DFT results

r2SCAN run on LiMgIrZn in F-43m, cubic finished: 300 K resistivity of 8-nm-wide square nanowires calculated with the r²SCAN functional = 22.8 μΩ·cm
r2SCAN run on RuSb in P213 finished: ρ_calc = 9.91 g/cc, energy above the lowest-energy combination of other phases = 295 meV atom⁻¹, cohesive energy of the solid = 4.34 eV atom⁻¹, DOS(EF) = 0.21 per eV per atom
PBEsol run on layered LiTiO2 finished: magnetization M = 0.00 μ_B/atom
r2SCAN run on Cs3AgO in P63/mmc, hexagonal finished: clamped-ion permittivity ε∞ computed with the r2SCAN functional = 5.02
PBEsol run on Ti3Se4S2 in P-3m1 finished: volume per atom = 19.9 Å^3/atom
time-dependent LDA run on HfN in P63/mmc finished: TDDFT principal electron energy-loss peak position = 23.8 eV
r²SCAN+rVV10 run on CsRbLiAlH6 in F-43m, cubic finished: calculated band gap Eg = 2.77 eV
r2SCAN run on cubic cesium calcium tribromide finished: static εr = 10.3
r²SCAN+rVV10 run on cadmium silicon diarsenide (CdSiAs2) in Pna21, orthorhombic finished: average effective mass of the heavier carrier = 0.37 mₑ
r2SCAN run on thallium monotelluride (TlTe) in Fm-3m, cubic finished: magnetization M = 0.00 μ_B/atom
r2SCAN run on LuInGa2O6 in Ibca, orthorhombic finished: largest principal effective mass of holes = 6.14 mₑ, VB1–VB2 splitting at the VBM = 0.06 eV, minimum CB to CB+1 separation ΔE_min around the CBM = 1.86 eV, minimum splitting between the top two valence bands near the VBM = 0.01 eV, energy of the lowest opposite-spin conduction state above the conduction band minimum = 0.00 eV, absolute VBM offset between spin channels = 0.00 eV
r2SCAN run on RuCu2AlSi in Cmcm, orthorhombic finished: formation energy = -0.38 eV atom⁻¹
a relaxation time of 10 fs in r²SCAN run on K2RhInH6 in Fm-3m, temperature: 300, doping: 20 finished: peak thermoelectric power factor (PF) for electrons at 300 K with a constant relaxation time of 10 fs = 80.9 μW/(cm K²), (S²σ)_max for hole doping (CRTA, τ = 10 fs, T = 300 K) = 7.2 μW/(cm K²)
r2SCAN run on Rb2ZnTiO4 in Cc, monoclinic finished: ρ_calc = 4.21 g/cc, energy above the lowest-energy combination of other phases = 6 meV atom⁻¹, cohesive energy of the solid = 4.75 eV atom⁻¹
PBEsol, Reuss's bound at 300 K run on D024 TiPd3 finished: BR (300 K, PBEsol) = 197.9 GPa
r2SCAN run on KMoAsO6 in P312, trigonal, gap: G0W0, wavelength: 589, thickness: 500 finished: calculated Kane energy parameter of the lowest vertical band-to-band transition = 0.01 eV
r2SCAN run on Ti2PdN in P63/mmc finished: formation energy = -1.24 eV atom⁻¹
r²SCAN, of the electrons alone, at long wavelengths run on TlTaBr8 in P-1, triclinic finished: refractive index anisotropy (Δn) = 0.533, refractive index = 2.258
r²SCAN+rVV10 run on strontium iodate (Sr(IO3)2) in Fdd2, orthorhombic finished: magnetization M = 0.00 μ_B/atom
r2SCAN run on SrPd2Cd2 in I4/mmm, tetragonal, wavelength: 633, thickness: 10 finished: chroma C* = 8, total solar absorptance of a smooth, flat surface = 33 %, luminous transmittance in daylight (10 nm film) = 38 %, spectral width of the hyperbolic region = 0.00 eV, polarization-dependent reflectance difference (633 nm) = 4 points
Boltzmann equation in r²SCAN+rVV10 run on beta-zirconium chloronitride, temperature: 300 finished: BTE-calculated mean phonon thermal conductivity κph at 300 K using the r²SCAN functional = 14.00 W/m-K
a learned potential, which relaxed it where DFT didn't run on Li6CaCuAl in P3m1, trigonal finished: MLIP-optimized volume = 19.60 Å^3/atom, MLIP formation energy of the MLIP-relaxed structure = -0.028 eV atom⁻¹, energy above the hull after geometry optimization with a machine-learning force field alone = 59 meV atom⁻¹
r²SCAN+rVV10 run on PbPo in Fm-3m, temperature: 300 finished: κL along the highest-κ direction at 300 K (r2SCAN, BTE) = 1.77 W/m-K, r2SCAN-BTE orientationally averaged lattice thermal conductivity at 300 K in the isotopically pure limit = 1.77 W/m-K, relative weight of four-phonon processes in the scattering of heat-conducting phonons at 300 K (r2SCAN Boltzmann transport) = 21 %, κ-weighted median phonon MFP (r2SCAN, BTE, 300 K) = 5.5 nm, a-axis lattice thermal conductivity at 300 K (r2SCAN, phonon BTE) = 1.77 W/m-K, κ_lat,b (300 K, BTE, r2SCAN) = 1.77 W/m-K
HSE06 run on cubic Tl2SiF6 in Fm-3m finished: calculated minimum direct energy gap = 6.25 eV, ρ_calc = 5.66 g/cc, energy above the lowest-energy combination of other phases = -58 meV atom⁻¹; vs experiment: density 5.72 g/cm³